Computed values

revPBE0 gives monoclinic Au₄In₄TeSe₇ (Pm, No. 6) a theoretical VBM–CBM gap of 2.92 eV.

HISS gives LuPdAl (Pnma) (+3% uniaxial strain along [001]) a theoretical VBM–CBM gap of 0.00 eV.